Calculated properties

V_O near the a-SiO₂/β-Ga₂O₃(2̄01) interface (1.2 Å into the β-Ga2O3 from interface 2, at a site bonded to 3 Ga + 1 Si) was studied in r²SCAN (remark: one site in one model; shallow levels aren't counted), where its stable charge with the Fermi level at the VBM of β-Ga2O3 equals 2 e and its stable charge with the Fermi level at the CBM of β-Ga2O3 equals 0.00 e.